reaction MoH2(Cp)* → MoH(Cp)* + H* on Si-terminated tetragonal MoSi2(112)
functional: optB88-vdW//rev-vdW-DF2
remark: the same calculation in rev-vdW-DF2 missed its lab check
activation energy from the adsorbed reactant: 0.02 eV

amorphous InGaZnO_x (In/Ga/Zn molar ratio 5/1/3), O atom (bonded to 2 In, 1 Ga and 1 Zn at 1.90 to 2.23 Å), pristine, quenched model 4
functional: r²SCAN with semicore states
remark: such values missed their lab check; a learned potential made the glass
¹⁷O quadrupole coupling C_Q (eQV_zz/h): 2.14 MHz

non-crystalline TiO2 with 4.1 surface OH groups per square nanometer, reaction SiMe3(NMe2) → SiMe3* + NMe2* (SiMe3(NMe2) = (dimethylamino)trimethylsilane), in-plane cell area 1.46 nm²
functional: ωB97M-V//r²SCAN+rVV10
remark: not checked against measurements; one patch of a glass that a learned potential made
reaction energy from the separated reactants to the adsorbed products, with the surface annealed: -1.28 eV

CuAu-ordered GaAlAs2, Ta_Ga defect, atomically ordered alloy, growth limit most favourable to defect formation, tantalum and gallium chemical potentials of -0.93 and -0.57 eV, respectively, measured from the elements
functional: r²SCAN with HSE06 band edges
remark: not converged with the cell's size; not checked against measurements
formation energy at the VBM for charge state -1: 4.77 eV

InGaZnO4 with an amorphous structure, In atom (neighbours O at 2.10, 2.12, 2.12, 2.17 and 2.18 Å; nearest metal Ga at 3.26 Å; 2.5 Å from the defect) at interstitial H (charge +1; as a hydroxyl; nearest metals Ga at 2.4 Å, Ga at 2.5 Å, In at 2.5 Å, In at 2.6 Å and Zn at 3.3 Å)
functional: r²SCAN
remark: such values missed their lab check, which had only other elements; a learned potential made the glass
¹¹⁵In NMR quadrupolar coupling parameter C_Q: 266 MHz
EFG asymmetry parameter η: 0.07

the reaction Co(tmeda)Cl2* + Al(N(CH3)2)2* → Co(tmeda)Cl* + Al(N(CH3)2)2Cl* on Al/Co-terminated CoAl(110), tmeda: tetramethylethylenediamine
functional: harmonic transition-state theory on optB88-vdW//rev-vdW-DF2
remark: the same calculation in rev-vdW-DF2 missed its lab check on barriers; close to its periodic image, so may depend on the cell's size; only an estimate, as no saddle converged
lg(kf/s⁻¹) at 200 °C, site-normalised, unit coverages: 5.5
lg(kf/s⁻¹) at 300 °C, site-normalised, unit coverages: 6.6
lg(kf/s⁻¹) at 400 °C, site-normalised, unit coverages: 7.4
log10 of the site-normalized backward rate constant in s⁻¹ at unit coverages, 300 °C: -1.7

the reaction Mo(Cp)* + O* → Mo* + cyclo[CH(O)CHCHCHCH]* on Mo(110)
functional: harmonic transition-state theory on RPBE//rev-vdW-DF2
remark: the saddle has no imaginary mode on a rigid slab; the saddle is only one stage's, and another may be higher; a lower path, on which other bonds change too, may exist; the barrier may be far too high, as the path may not begin at the reactant's lowest pose; DFT didn't follow the whole path
lg(kf/s⁻¹) at 200 °C, site-normalised, unit coverages: -13.1
lg(kf/s⁻¹) at 300 °C, site-normalised, unit coverages: -8.7
lg(kf/s⁻¹) at 400 °C, site-normalised, unit coverages: -5.7
log10 of the site-normalized backward rate constant in s⁻¹ at unit coverages, 300 °C: 5.6

perovskite-type SrHfO3, film orientation: (001), biaxial strain: -2%, space group: P21/m, axes: pseudocubic with a ≤ b, single domain, fixed strain, 0 K
functional: GGA-PBEsol
remark: not checked against measurements
⟨εs⟩: 28.2
zero-frequency dielectric constant for E ⊥ film plane: 35.3
static dielectric constant along a: 24.0
static εr along b: 25.5
static dielectric constant along c: 35.3

gaseous InMe2F⁻, doublet, anion of: fluorodimethylindium
functional: ωB97X-D3(BJ)
distance from central In to ligand C: 2.219 Å
internuclear separation R(In–F): 2.068 Å
∠C–In–C: 113 °
carbon–indium–fluorine angle: 103 °

clean Si(001)-(2×1) surface with rebonded SB step edges, reaction GeCl2(g) → GeCl2* (addition to dangling bonds; the Ge atom bridges the two sites) at the two atoms of the upper terrace's last dimer (bare Si and bare Si), in-plane supercell area 4.73 nm²
functional: RPBE//r²SCAN+rVV10
remark: r2SCAN+rVV10 missed its lab check on barriers; a lower path may exist; a structure isn't fully relaxed; other bonds change too; the steps were kept buckled, though a level form with spins is lower in some methods
ΔE‡ (from the start of the path): 0.64 eV

non-crystalline Al2O3 with 7.2 surface OH groups per square nanometer, reaction O-[C4H12NSi]* + MoO2Br2 → O-MoOBr2(O[C4H12NSi])* at a full inhibitor layer of bis(dimethylamino)dimethylsilane (bound by SiMe2(NMe2)2 + H* → SiC4H12N* + C2H7N; 1.8 per nm²), in-plane cell area 1.11 nm²
functional: rev-vdW-DF2//r²SCAN+rVV10
remark: not checked against measurements; one patch of a glass that a learned potential made; the slab has a lower form
reaction energy to the adsorbed products, relative to the separated reactants: -0.64 eV

bixbyite indium oxide, F_i-Ge_In complex, charge +1, spin 1/2, on the In site with 6 O at a mean 2.18 Å, about C1 symmetry, nucleus: In with 1 F at 2.14 Å and 6 O at 2.14 to 2.29 Å, 2.29 Å from the atom with the most spin
functional: PBEsol on HSE06 geometries
remark: a lower, rearranged state exists; the isotropic part lacks core polarization
isotropic part of the ¹¹⁵In hyperfine interaction: -37.0 MHz
¹¹⁵In dipolar hyperfine coupling T (A∥ = A_iso + 2T): -0.92 MHz

scission of SiHF2* into SiF2* and H* on Si-terminated MnP-type RhSi(011) (cell axes ordered b < a < c)
functional: harmonic transition-state theory on RPBE//rev-vdW-DF2
log10 k_fwd (s⁻¹) at 200 °C: 11.0
log10 k_fwd (s⁻¹) at 300 °C: 11.4
log10 k_fwd (s⁻¹) at 400 °C: 11.7
log10 of the site-normalized backward rate constant in s⁻¹ at unit coverages, 300 °C: 9.2

SiIN(CH3)2* → SiN(CH3)2* + I* on Si-terminated TiSi(210) (b < c < a)
functional: RPBE//rev-vdW-DF2
activation energy from the adsorbed reactant: 0.06 eV

SiClF2(a) → SiClF(a) + F(a) on the Si-terminated (10-12) face of NbSi2
functional: r²SCAN+rVV10//rev-vdW-DF2
remark: not checked against measurements
ΔE of reaction with adsorbates at infinite separation: 0.19 eV

gaseous MgF⁻, singlet, anion of: magnesium monofluoride
functional: ωB97X-D3(BJ)
Mg Hirshfeld charge: -0.48 e
F Hirshfeld charge: -0.52 e

pristine Cu(111), methoxo(methyl)bis(methylcyclopentadienyl)hafnium adsorbed on a full inhibitor layer of acetylacetone (enol) (bound by Hacac → C5H7O2* + ½ H2; 2.7 per nm²), in-plane cell area 1.48 nm²
functional: transition-state theory on r²SCAN+rVV10
remark: not checked against measurements; the inhibitors move aside, over an unknown barrier; with estimated vibrations
log10[k_des,mol (s⁻¹)] at 150 °C: 12.0

gaseous Ru(allyl)(CO)3, name: (allyl)tricarbonylruthenium
functional: binary-encounter-Bethe (BEB) theory on Hartree-Fock orbitals with an ωB97M-V threshold
remark: not checked against measurements; Hartree-Fock's electronic state may differ from DFT's
total cross section for ionization by electron impact at 50 eV: 17.5 Å²
total cross section for ionization by electron impact at 70 eV: 19.2 Å²
total cross section for ionization by electron impact at 100 eV: 19.4 Å²
total cross section for ionization by electron impact at 200 eV: 16.2 Å²
total cross section for ionization by electron impact at 500 eV: 9.89 Å²
total cross section for ionization by electron impact at 1000 eV: 6.10 Å²

pristine W(110), reaction [C2H3O2]* + MoOCl4 → Cl* + [C2H3O2]MoOCl3* at a full inhibitor layer of acetic acid (bound by AcOH → C2H3O2* + ½ H2; 7.4 per nm²), in-plane cell area 1.48 nm²
functional: optB88-vdW//r²SCAN+rVV10
remark: not checked against measurements; from a constrained structure, not a true saddle; its electronic state is in doubt
TS energy relative to separated reactants: 2.27 eV

a-In-Ga-O (cation ratio In:Ga = 1:1), Ga atom (bonded to 4 O; 2.54 Å from the defect) at an O vacancy (charge +2; the missing O was bonded to 2 In and 1 Ga; nearest metals In at 2.1 Å, Ga at 2.5 Å, In at 2.6 Å, In at 3.2 Å and In at 3.3 Å)
functional: r²SCAN
remark: not checked against measurements; a learned potential made the glass; includes a lasting rearrangement of the glass; without the cell's charged background, about 0.2 eV higher per unit of positive charge; with the core hole its sign may differ
ΔEB(Ga 1s, initial state) with respect to the pristine-film Ga average: -0.20 eV
initial-state Ga 1s core-level binding energy shift relative to the same atom in the defect-free structure: 0.12 eV

O interstitial at the (2 -3 5)/(-1 0 -1) asymmetric GB (104°) of NiSi (MnP structure), MLFF-screened site, rank 49 out of 156 counting from the most stable, areal solute concentration 0.79 atoms/nm²
functional: RPBE
remark: not checked against measurements; may depend on the cell's size
E_seg (vs. most stable site in bulk NiSi, negative = bound): -0.86 eV

F at the coincidence interface of Mo(110) with Ta-terminated WC-type TaN(0001), one solute atom per 1.05 nm², matched at 15:14 surface cells, rotated by 0.4°, TaN strained by 1.4% and -0.7%
functional: r²SCAN
remark: this method missed its lab check; an idealized interface, with no sites tried inside the TaN; the host has moments that may be an artifact
Rice-Wang strengthening energy per solute atom (positive = strengthening, negative = embrittling), solute remaining on the TaN surface: -4.38 eV
change in work of separation per unit area, solute on the TaN fracture surface: -0.67 J/m²

first transition state in the aqueous cleavage of the P-O bond of PH(O)(OCH2CH3)-OCH2CH3 by acid hydrolysis with H3O⁺, 3 further explicit waters, etchant at 1 mol/L, associative path; at this point: P-O forms
functional: B3LYP-D4/C-PCM
P–O distance to the leaving group: 1.560 Å
absolute value of the imaginary frequency: 162 cm^-1
forming P–O bond distance: 2.388 Å
∠(incoming group···central atom–leaving group): 78 °

CHF2CHF2 → CHF2CHF + F (gas phase), parent molecule: 1,1,2,2-tetrafluoroethane
functional: B2GP-PLYP-D3(BJ)//ωB97X-D3(BJ)
remark: not checked against measurements
bond cleavage energy at 0 K: 4.99 eV